polar orthorhombic (Pca21) Hf0.5Zr0.5O2 with Sc on 6.25% of the cation sites and F on 3.12% of the anion sites, stress-free, one quasi-random Hf15Zr15Sc2O62F2 cell, uniform polarization reversal with oxygen crossing the cation planes, through Pbcm; LDA (remark: not checked against measurements); ΔE_sw (switching barrier): 141.2 meV per formula unit; E_reversed − E_initial (dopants fixed in place): 1.0 meV per formula unit; switched charge density along c divided by two (P_s): 65.2 μC cm⁻²
interstitial H in amorphous In-Sn-Zn oxide (In:Sn:Zn = 3:1:2), 145-atom sample no. 1; HSE06 (relaxed in HSE06) (remark: a learned potential made the glass; the activation energy is too high, to judge by measurements); long-range migration enthalpy E_m from the ground-state site, q = +1: 1.25 eV
amorphous In-Zn-O with In:Zn = 1:5, In atom (neighbours O at 2.09, 2.13, 2.16, 2.18 and 2.21 Å; nearest metal Zn at 2.97 Å; 4.91 Å from the defect) at an O vacancy (charge +1; the missing O was bonded to 1 In and 4 Zn; nearest metals Zn at 2.0 Å, Zn at 2.0 Å, Zn at 2.0 Å, In at 2.5 Å and Zn at 2.7 Å); r²SCAN (remark: a learned potential made the glass; it may ionize in a larger cell; this form is never the stable one in HSE06); s-orbital spin population in the atom's PAW sphere: 0.002 electrons; p component of the local spin magnetization in the PAW sphere: 0.000 electrons; d-orbital spin population in the atom's PAW sphere: 0.000 electrons
a-InGaZnO₄ model prepared by cooling at 270 K/ps, In atom (bonded to 6 O; 3.70 Å from the defect) at an O vacancy holding two H (charge +2; as one H on metal and a hydroxyl; the missing O was bonded to 2 In, 1 Ga and 1 Zn; nearest metals Ga at 1.7 Å, Zn at 2.2 Å, In at 2.3 Å, In at 2.3 Å and In at 3.7 Å); HSE06 on r2SCAN geometries (remark: such values missed their lab check, which had only other elements; a learned potential made the glass); C_Q(¹¹⁵In): 200 MHz
CaF2-type Al₂Pt; r²SCAN (remark: not checked against measurements); ρ₀λ product (constant mean free path approximation): 8.18 ×10⁻¹⁶ Ω m²
vapor-phase Sn(NH₂)₃ splitting into neutral Sn(NH₂)₂ and NH₂ fragments; r2SCAN-D4//ωB97X-D3(BJ) (remark: not checked against measurements); ΔE_diss(0 K): 1.28 eV
the gas-phase dissociative electron attachment e⁻ + IrCl2Br → IrCl2 + Br⁻; CCSD(T)//ωB97X-D3(BJ) (remark: not checked against measurements); thermochemical threshold E_th(0 K): -1.29 eV
electron-induced heterolytic dissociation MoF₄(NH₂) → MoF₄⁻ + NH₂⁺ in the gas phase; PBE0-D3(BJ)//ωB97X-D3(BJ) (remark: not checked against measurements); thermochemical threshold E_th(0 K): 11.71 eV